Within PBE, tetragonal Mg5Cd2O7 in No. 139 ((001) plane strained biaxially by +1.5%) is found to have a hole eff. mass (directional harmonic avg.) of 0.721 m0, a strain energy of 3.333 meV/atom and an average in-plane stress (tensile positive) of 3.284 GPa. orthorhombic Nb3VO8 in No. 65 (-3% strain along [010], no Poisson relaxation) was studied in PBEsol (remark: not the ground state; doubtful: the result may have an error that comes from the set-up or the analysis), where its maximum atom-resolved spin moment equals 1.346 Bohr magnetons. Within PBEsol, tetragonal SmFe2Pb2 in No. 139 is found to have a magnetic moment per atom of 2.13 μB/atom. Within r²SCAN, monoclinic TiSiC2 in No. 8 (P = 1.5 GPa) (remark: doubtful) is found to have an average electron effective mass of 4.86 m0.